{"compound": "CaCo3VO8", "space_group": "R-3m, No. 166", "method": "PBE+U", "ΔHf [eV atom⁻¹]": -1.89}
{"compound": "TaO2Br (tantalum dioxybromide)", "space_group": "P4/mmm, No. 123", "method": "PBE", "ΔHf [eV atom⁻¹]": -2.10}
{"compound": "Hf2Ta2NbC5", "space_group": "R-3m, No. 166", "method": "rSCAN", "remark": "doubtful: it includes the strain energy of another functional's geometry", "ΔHf [eV atom⁻¹]": -0.92}
{"compound": "Ca3Mn2O5", "space_group": "Immm", "method": "PBE+U", "ΔHf [eV atom⁻¹]": -2.60}
{"compound": "Ta3SbS10", "space_group": "Pmm2, No. 25", "method": "PBEsol", "ΔHf [eV atom⁻¹]": -0.44}
{"compound": "InBN2", "space_group": "R3m, No. 160", "method": "optB88-vdW", "remark": "doubtful: it includes the strain energy of another functional's geometry", "ΔHf [eV atom⁻¹]": -0.12}
{"compound": "Sc3In2N5", "space_group": "R-3m, No. 166", "method": "PET-OMat-S+D3(BJ) (machine-learned potential)", "ΔHf [eV atom⁻¹]": -1.20}
{"compound": "WMo3Se8", "space_group": "Imm2, No. 44", "method": "PBEsol", "remark": "doubtful: it includes the strain energy of another functional's geometry", "ΔHf [eV atom⁻¹]": -0.68}
{"compound": "Sn2SbAuTe5", "space_group": "P3m1, No. 156", "method": "rev-vdW-DF2", "ΔHf [eV atom⁻¹]": -0.14}
{"compound": "GaB2N2Sb", "space_group": "Cm, No. 8", "method": "r²SCAN", "remark": "doubtful: it includes the strain energy of another functional's geometry", "ΔHf [eV atom⁻¹]": -0.19}
{"compound": "TiMoN", "space_group": "P3m1, No. 156", "method": "RPBE", "ΔHf [eV atom⁻¹]": -0.88}
{"compound": "B3AlN2P2", "space_group": "P3m1", "method": "PBE", "ΔHf [eV atom⁻¹]": -0.55}
{"compound": "NiAuCu2Sn4", "space_group": "P3m1, No. 156", "method": "SevenNet-l3i5 (machine-learned potential)", "ΔHf [eV atom⁻¹]": -0.12}
{"compound": "Hf2Ta3C5", "space_group": "R-3m", "method": "r²SCAN", "remark": "doubtful: it includes the strain energy of another functional's geometry", "ΔHf [eV atom⁻¹]": -0.94}
{"compound": "MgCdZn2O4", "space_group": "P1, No. 1", "system": "P1 ordering, 73% unlike pairs", "method": "SevenNet-l3i5 (machine-learned potential)", "ΔHf [eV atom⁻¹]": -1.61}
{"compound": "Sc2AlGaSb4", "space_group": "P4/mmm, No. 123", "method": "PBEsol", "remark": "doubtful: it includes the strain energy of another functional's geometry", "ΔHf [eV atom⁻¹]": -0.39}
{"compound": "BaFe2ZrO6", "space_group": "P4/mmm, No. 123", "method": "PBEsol", "remark": "doubtful", "ΔHf [eV atom⁻¹]": -2.06}
{"compound": "TaV6N7", "space_group": "R-3, No. 148", "method": "rev-vdW-DF2", "remark": "doubtful: it includes the strain energy of another functional's geometry", "ΔHf [eV atom⁻¹]": -1.19}
{"compound": "NiCu", "space_group": "Pm-3m, No. 221", "method": "PBE", "ΔHf [eV atom⁻¹]": 0.09}
{"compound": "GeScSbSe4", "space_group": "I-4m2, No. 119", "method": "PET-OMAD-S (machine-learned potential)", "ΔHf [eV atom⁻¹]": -0.69}
{"compound": "WTeO6", "space_group": "Pmmn, No. 59", "method": "LDA", "remark": "doubtful: it includes the strain energy of another functional's geometry", "ΔHf [eV atom⁻¹]": -1.56}
{"compound": "BeMg2S2Se", "space_group": "P3m1, No. 156", "method": "PBE", "ΔHf [eV atom⁻¹]": -1.11}
{"compound": "In2PBr", "space_group": "P-6m2, No. 187", "method": "rev-vdW-DF2", "ΔHf [eV atom⁻¹]": -0.21}
{"compound": "WMoO6", "space_group": "P21/m, No. 11", "system": "P21/m ordering, 0% unlike pairs", "method": "PBE", "remark": "doubtful: it includes the strain energy of another functional's geometry", "ΔHf [eV atom⁻¹]": -1.98}
{"compound": "Mn2FeCo9", "space_group": "P4/mmm, No. 123", "method": "r2SCAN+rVV10", "remark": "doubtful: it includes the strain energy of another functional's geometry", "ΔHf [eV atom⁻¹]": -0.01}
{"compound": "In6TeSSe4", "system": "two-dimensional crystal", "method": "LDA", "remark": "doubtful: it includes the strain energy of another functional's geometry", "ΔHf [eV atom⁻¹]": -0.40}
{"compound": "Cd5S2SeTe2", "space_group": "R3m, No. 160", "method": "PBEsol", "ΔHf [eV atom⁻¹]": -0.47}
{"compound": "W2S3Se", "space_group": "Imm2, No. 44", "method": "rev-vdW-DF2", "ΔHf [eV atom⁻¹]": -0.86}
{"compound": "TaNbO5", "space_group": "C2/m", "method": "PBEsol", "remark": "doubtful: it includes the strain energy of another functional's geometry", "ΔHf [eV atom⁻¹]": -2.80}
{"compound": "Al4AsN3", "space_group": "Cm, No. 8", "method": "PBEsol", "ΔHf [eV atom⁻¹]": -0.88}
{"compound": "Sr2SnTiO6", "space_group": "P4/mmm, No. 123", "method": "PBEsol", "ΔHf [eV atom⁻¹]": -2.77}
{"compound": "MnBiS3", "space_group": "C2/m, No. 12", "method": "LDA", "remark": "doubtful: it includes the strain energy of another functional's geometry", "ΔHf [eV atom⁻¹]": -0.41}